## AlN (F-43m), Mo substitutional on Al (MoAl), 1 in 16
r2SCAN results
remark: doubtful: differences from other cells or methods may come from unequal k-meshes, smearings or other settings
largest local magnetic moment (spin contribution): 1.507 Bohr magnetons

## (110)-oriented HfCrRuAl surface (F-43m), 11.0 Å film
mBEEF results
largest local magnetic moment (spin contribution): 3.574 Bohr magnetons